Computed values

Compound & Space group & System & Theory & Remark & Result \\
\hline
Ba4NiO5 & Immm & - & r²SCAN & - & total magnetic moment per atom 0.00 Bohr magnetons per atom \\
WAlSi & Fdd2, #43 & (110) slab & r²SCAN & - & surface energy γ 2.27 J/m^2 \\
NiGeSe & Pca21 & (010) surface, no spin & r²SCAN & - & E_vac − EF 5.31 eV \\
K12(AsO5)(AsO4)3 & P1, #1 & - & r²SCAN+rVV10 & - & total magnetic moment per atom 0.00 Bohr magnetons per atom \\
YRhO3 & Cmcm, #63 & Sr-for-Y substitution & the study of a defect in DD-RSH-CAM (with r²SCAN's lattice and size correction) & - & acceptor charge transition level (CTL) of the defect above EV in DD-RSH-CAM 0.87 eV; DD-RSH-CAM energy separation between the deepest defect level and the nearer of the VBM and CBM 0.87 eV \\
Ca9Bi2Te6 & P2_1/c, #14 & - & r²SCAN+rVV10 & - & ΔHf -1.64 eV per atom \\
Ga4As2O9 & Pbam, #55 & - & r²SCAN+rVV10 & - & G-modulus 59 GPa; elastic modulus 151 GPa \\
AcRuO3 & Pnma, #62 & - & r²SCAN+U & - & total magnetic moment per atom 0.00 Bohr magnetons per atom \\
NbSi & Cmcm, #63 & - & r²SCAN & - & bulk modulus B 196 GPa \\
Rb2CuAs & Cmcm, #63 & (110) slab, slab: large & the study of adsorption in HSE06 (starting from r²SCAN+rVV10's structures) & at this coverage & energy of hydrogen adsorption with the Heyd–Scuseria–Ernzerhof (HSE06) functional 0.40 eV \\
Sr7Ru2O12 & Pbam & - & PBEsol & - & total magnetic moment per atom 0.00 Bohr magnetons per atom \\
ZnTcO3F3 & Pmn21 & - & r²SCAN+rVV10 & - & density 3.90 g/cm³; energy above the convex hull of competing phases 38 meV/atom; energy of cohesion 4.39 eV per atom \\